First-principles data

[r²SCAN+rVV10] vacuum-separated HfO2 (010) slab containing 6 cation planes and constructed from the non-centrosymmetric orthorhombic structure (space group Pca2_1), polar c direction, ε_∥ = +3% (biaxial), both faces bare (remark: the same calculation in HSE06 missed its lab check; it may have no barrier to the lower form; only metastable; the k-mesh can miss a band edge): mean bulk-based ionization potential (IP) of the top and bottom surfaces = 8.04 eV